Computed values

HSE06 hybrid DFT predicts that MoGeSi (P4/mmm) (remark: doubtful: it includes the strain energy of another functional's geometry) has a formation energy from the elements of -0.34 eV/atom.

HSE06 hybrid DFT predicts that V<sub>2</sub>CdCl<sub>6</sub> (C2/m) (remark: not the ground state) has a calculated band gap of 3.33 eV.

DFT (PBEsol) gives a (001)-oriented surface of TiNb<sub>2</sub> (Cmcm) (t<sub>film</sub> = 4.7 Å) a vacuum work function of 4.56 eV.

PET-OMat-S (machine-learned potential) predicts that Ta<sub>5</sub>Mn (Cmmm) has a B<sub>0</sub> of 196 GPa.

mBEEF gives Sc<sub>3</sub>MoN<sub>4</sub> (P2/c) an average DOS within approximately ±0.4 eV of the Fermi level of 0.184 states/eV per atom.

HSE06 hybrid DFT gives CaZrP<sub>2</sub> (R3m) a calculated band gap of 0.00 eV.

HSE06 hybrid DFT gives a (11-20)-oriented surface of CoNi<sub>3</sub>Cu<sub>2</sub> (P3m1) (t<sub>film</sub> = 4.9 Å) a vacuum work function of 4.21 eV.

r²SCAN+rVV10 gives a (010)-oriented surface of monoclinic NiWO<sub>4</sub> (t<sub>film</sub> = 5.6 Å) (remark: not the ground state) a largest atomic spin magnetic moment of 1.677 Bohr magnetons.